DFT results

PBE gives ordered In₀.₅Al₀.₅P₀.₂₅Sb₀.₇₅ (space group Pmm2) an a of 4.390 Å, a unit-cell edge length b of 8.876 Å, a lattice parameter c of 6.247 Å, a mass density of 4.637 g/cc and an average nearest-neighbor distance of 2.619 Å.

PBEsol+D3(BJ) predicts that LiIn₃ (space group Pm-3m) (remark: without LO-TO splitting) has a maximum zone-center phonon frequency (no LO-TO splitting) of 255 cm⁻¹.

r2SCAN predicts that AgCrO₂ (space group C2/m) has a maximum zone-centre phonon frequency ω_max of the modelled cell of 632.1 cm⁻¹ and a max. atomic spin moment m_s of 2.399 Bohr magnetons.

PBE predicts that V₆AlSb (space group Pm-3) has an a of 4.878 Å, a mass density of 6.502 g/cc, an average nearest-neighbor distance of 2.422 Å, a distance from aluminum to the closest atom in its first coordination shell of 2.701 Å and a longest Al–neighbour distance in the first coordination sphere of 2.701 Å.